Calculated properties

Task: estimate the a collision-limit estimate on ωB97M(2)//PBE0-D3(BJ) result for the gas-phase reaction Fe(C6H6)(C4H6) → Fe(C4H6) + C6H6 (C4H6: butadiene) (remark: not checked against measurements; far from the other functionals).
Answer: log10 of the upper-bound first-order rate constant (s⁻¹) in the high-pressure limit at 200 °C -30.6, log10 of the upper-bound first-order rate constant (s⁻¹) in the high-pressure limit at 300 °C -21.7 and log10 of the upper-bound first-order rate constant (s⁻¹) in the high-pressure limit at 400 °C -15.5

Task: estimate the r2SCAN on r2SCAN+rVV10 geometries result for an F atom (bonded to 3 Ru of the surface; one of 2 alike) of reacted XeF2 (split into Xe (on Ru) and 2 × F (on Ru)) on pristine ruthenium (0001) substrate (0.99 nm⁻² coverage) (remark: other products may be lower).
Answer: ground-state QTAIM charge of F -0.68 e, Bader charge of F with the core hole (hole charge included) -0.06 e, Bader electrons gained by the adsorbate upon core-hole creation (overestimates the charge transfer) 0.41 and peak-to-peak variation of the initial-state fluorine 1s shift among like atoms 0.09 eV

Q: What does r2SCAN+rVV10 give for an N atom (bonded to H and 2 C, and to Si of the surface) of intact adsorbed HNMe2 on 2×1-reconstructed Si(100) slab with both atoms of every dimer singly F-terminated (0.85 nm⁻² coverage)?
A: The bond length d(N-H) is 1.02 Å, the bond length d(N-C) is 1.49 Å, the N–Si(surf) bond length is 2.06 Å and the height z (z = 0 at the top heavy atom of the adsorbate-free surface) is -0.4 Å.

Q: What does transition-state theory on ωB97M-V//PBE0-D3(BJ) give for the gas-phase reaction InMe2(NHtBu) → InMe2(NH2) + Me2C=CH2 (remark: not checked against measurements)?
A: The base-10 logarithm of the high-pressure limiting rate constant (in s⁻¹) at 200 °C is -16.5, the base-10 logarithm of the high-pressure limiting rate constant (in s⁻¹) at 300 °C is -11.3 and the base-10 logarithm of the high-pressure limiting rate constant (in s⁻¹) at 400 °C is -7.6.

Task: estimate the ωB97M-V/C-PCM//B3LYP-D4 result for the reaction of the silicon oxynitride model cluster Si(NH₂)₃-OSiH₃ with aqueous OH⁻ to break the Si–O bond (1 M etchant, 3 more waters treated explicitly, associative channel) (remark: this method missed its lab check).
Answer: Gibbs free energy of activation ΔG‡ at 25 °C for the greatest climb from the reactants or any previously reached minimum 71.9 kJ mol⁻¹ and per-bond log10 TST rate (rate in s⁻¹) for 1 M etchant at T = 25 °C 0.2

Task: estimate the RPBE//rev-vdW-DF2 result for the reaction Ni(tmeda)Cl* → NiCl* + tmeda* on Ni/Si-terminated NiSi(111) (tmeda: tetramethylethylenediamine) (remark: this method puts whole depositions too far uphill).
Answer: reaction energy with each species adsorbed separately -0.16 eV

Q: What does ωB97M-V/C-PCM//B3LYP-D4 give for the aqueous cleavage of the Hf-O bond of Hf(OH)3-OAl(OH)2(H2O) (a cluster model of doped or mixed HfO2) by water (hydrolysis in pure water, 3 additional explicit water molecules) (remark: this method missed its lab check; includes the metal's uptake of water; the metal may hold too few waters; forms with a further bridge, which can be much lower, were left out)?
A: The ΔGRC relative to isolated reactants (T = 25 °C) is -114.5 kJ mol⁻¹, the ΔG‡ (Hf–O cleavage, 25 °C, vs. separated reactants) is -30.3 kJ mol⁻¹ and the ΔG of the product complex vs. separated reactants (25 °C) is -101.8 kJ mol⁻¹.

Q: What does transition-state theory on r2SCAN+rVV10 give for a single Cu adatom on Cu(100) with a 3:1 Cu:Ag mixed surface layer (remark: not checked against measurements; the added element's arrangement is assumed; the prefactor is assumed, and may be tenfold off)?
A: The surface exchange rate per path for the adatom at 25 °C is 3500 s⁻¹, the surface exchange rate per path for the adatom at 100 °C is 240000 s⁻¹, the surface exchange rate per path for the adatom at 250 °C is 3.1e+07 s⁻¹ and the surface exchange rate per path for the adatom at 400 °C is 4.5e+08 s⁻¹.

Q: What does GGA-PBEsol give for the 180° DW on (100) in o-Hf₀.₅Zr₀.₅O₂ (Pca21) (with the tetragonal pattern kept and the polar layers in register, cations ordered in planes that alternate along c) (remark: not checked against measurements)?
A: The domain wall energy per unit area is 219.2 mJ/m², the barrier for the whole domain wall to move one step, with oxygen crossing the cation plane is 876.2 mJ/m² and the polarization change across the domain wall, with oxygen crossing the cation plane is 134.1 μC/cm2.

Task: estimate the B3LYP-D4/C-PCM with 12 explicit outer waters result for the aqueous [HfCl₂(OH)₄]²⁻ ion (singlet state, octahedral geometry).
Answer: Hf–Cl bond length (avg.) 2.712 Å, average Hf–O distance to the hydroxo ligands 2.048 Å, number of solute–H···OH₂ hydrogen bonds to the outer waters 3 and hydrogen-bond number NHB (donor: outer waters, acceptor: solute) 10

Q: What does r²SCAN give for an O atom (bonded to 3 Zn; to 4 Zn without the defect; 3.09 Å from the defect) at an O vacancy (charge +2; the missing O was bonded to 4 Zn; nearest metals Zn at 2.4 Å, Zn at 2.5 Å, Zn at 2.6 Å, Zn at 2.6 Å and Zn at 3.3 Å) in amorphous In-Zn mixed oxide with a molar In-to-Zn ratio of 1:3 (remark: not checked against measurements; a learned potential made the glass; includes a lasting rearrangement of the glass; without the cell's charged background, about 0.2 eV higher per unit of positive charge; with the core hole its sign may differ)?
A: The O 1s binding energy shift without final-state effects, relative to the O average in the defect-free film is -0.24 eV and the initial-state O 1s core-level shift (CLS) from the same atom's binding energy in the pristine structure is -0.14 eV.

Task: estimate the harmonic transition-state theory on r2SCAN+rVV10//rev-vdW-DF2 result for CH₃N(CH)NH₂* → CH₃NCH* + NH₂* on Rh(111) (remark: the same calculation in rev-vdW-DF2 missed its lab check on barriers; the slab's lower magnetic state isn't used).
Answer: log10(k1/s⁻¹), forward step, T = 200 °C 10.5, log10(k1/s⁻¹), forward step, T = 300 °C 11.0, log10(k1/s⁻¹), forward step, T = 400 °C 11.4 and log10 kb (s⁻¹ per site, unit coverages) at 300 °C -2.7

Q: What does r2SCAN with a full core hole give for an O atom (neighbours Ga at 2.03 Å (which has 5 O), In at 2.04 Å (4 O), In at 2.22 Å (6 O); 2.34 Å from the defect) at an O vacancy (charge +2; the missing O was bonded to 2 In and 1 Ga; nearest metals In at 2.3 Å, In at 2.5 Å, Ga at 3.0 Å, In at 3.2 Å and Ga at 3.4 Å) in glassy InGaZnO₄ (smeared by 1 eV, energy axis anchored to the peak position measured for ZnO) (remark: not checked against measurements; a learned potential made the glass)?
A: The O K-edge σ_abs at peak 1 of 4 is 0.79 Mb, the O K-edge absorption cross section at the 2nd of 4 peaks is 0.98 Mb, the O K-edge XANES intensity at the top of peak 3 of 4 (as a cross section) is 0.61 Mb and the σ_abs at the 4th of 4 O K-edge maxima is 0.61 Mb.

Q: What does RPBE-D3//r2SCAN+rVV10 give for SiCl₄ adsorbed on germanium (100)-(2×1) terminated with one H per dimer atom (molecularly adsorbed at 0.78 per nm²) (remark: not checked against measurements)?
A: The binding energy to the surface (negative if bound) is -0.32 eV.

Q: What does HSE06 on r2SCAN geometries give for phosphorus-doped SiGe (F-43m) with a dopant concentration of 3.7×10²⁰ atoms/cm³ (1.56% of the germanium replaced) (non-SOC calculation, ordered alloy host at its undoped r2SCAN lattice constants, periodic neutral impurity array) (remark: not checked against measurements)?
A: The penetration of the Fermi level into the rigid conduction band of the undoped host filled with as many electrons is 0.155 eV and the D(EF) for rigid bands of the pure host at matched electron density is 3.6e+21 per eV per cm³.

Task: estimate the optB88-vdW//rev-vdW-DF2 result for NH₂_ads + O_ads → NH_ads + OH_ads over IrSi(011) with Si termination (cell axes b < a < c) (remark: the same calculation in rev-vdW-DF2 missed its lab check; a lower minimum lies just before the saddle).
Answer: ΔE‡ from the separately adsorbed reactants 0.12 eV

Q: What does HSE06 ΔSCF on r2SCAN+rVV10 geometries give for a Si atom (bonded to H and 3 C) of intact adsorbed SiHMe3 on surface of dried amorphous SiO₂, with exposed Si atoms under strain and 1.4 free OH per square nanometre (0.69 nm⁻² coverage) (remark: not checked against measurements; one small patch, and a learned potential made the glass; the surface is metastable, as it has a lower form; at best metastable, as a reacted form is lower)?
A: The core-level Si 2p3/2 binding-energy shift (relative to Si bonded to H and 3 C in gaseous SiHMe3) is 1.15 eV.

Task: estimate the HSE06 on r2SCAN geometries result for an In atom (bonded to 5 O at 2.04 to 2.18 Å) in amorphous In-Zn oxide (In:Zn = 2:1) (defect-free, quenched sample 1) (remark: such values missed their lab check, which had only other elements; a learned potential made the glass).
Answer: ¹¹⁵In NQCC (C_Q) 289 MHz

Q: What does PBEsol + Boltzmann transport with a constant mean free path give for D019 WIr₃ (r²SCAN geometry) (remark: the same calculation in r2SCAN missed its lab check)?
A: The apparent charge-carrier density from the modulus of the mean Hall constant at 295 K is 11.0 ×10²² cm⁻³ and the Hall mobility per nanometre of carrier mean free path (T = 295 K) is 0.552 cm²/Vs.

Task: estimate the r2SCAN+rVV10 result for a shorted capacitor of polar (Pca21) HfO2 (001) between N-ended ZrN(111) electrodes (8 cation planes thick, rock-salt ZrN strained to fit the film, abrupt single-domain model, polarization counted from cubic fluorite, at the interface that the polarization points toward) (remark: not checked against measurements; the electrode is strained by up to 6.9%; an electrode reconstructed).
Answer: interface distance d from the film's terminal cations to the electrode's first atomic layer 1.98 Å, buckling of the interfacial electrode plane 0.23 Å, area-normalized Bader charge of the adjacent half-electrode -3.24 e/nm², average net Bader charge of the outermost O in the film -1.27 e and Δz_max of the film's O beyond its outermost cations 0.34 Å

Task: estimate the r²SCAN result for the ISF lying in the (111) plane of C in Fd3̄m (free-hole density of 10×10²⁰ /cm³) (remark: not checked against measurements).
Answer: fault energy per unit area 287 mJ/m²

Task: estimate the CCSD(T)//ωB97X-D3(BJ) result for the gas-phase dissociative ionization e⁻ + Sn(vinyl) → Sn + C2H3⁺ + 2 e⁻ (remark: not checked against measurements; an atom's spin-orbit lowering may be too small).
Answer: minimum energy thermochemically required for the reaction at 0 K 11.25 eV

Q: What does r2SCAN-D4//ωB97X-D3(BJ) give for the gas-phase dissociative ionization e⁻ + acac → CH3C(O)CHCO + CH3⁺ + 2 e⁻ (parent molecule: the neutral radical of the acetylacetonato ligand) (remark: not checked against measurements)?
A: The minimum energy thermochemically required for the reaction at 0 K is 11.27 eV.

Q: What does ωB97X-V give for the transition state for the gas-phase ligand-exchange reaction WOF₄ + Si₂H₆ → WH(O)F₃ + SiH₃SiH₂F (singlet pathway)?
A: The Si-F distance (forming bond) is 1.95 Å and the Mayer bond order of the forming Si-F bond is 0.47.